{"compound": "C6H8B2O4", "space_group": "P-1", "system": "+1.2% biaxial strain in the (010) plane", "method": "mTASK", "remark": "doubtful", "hole mass (harmonic mean over directions) [m_e]": 1.974}
{"compound": "tetragonal Cd4SnSeTe4", "space_group": "I4/mmm, no. 139", "method": "DFT-r2SCAN", "volume [Å³/atom]": 27.9}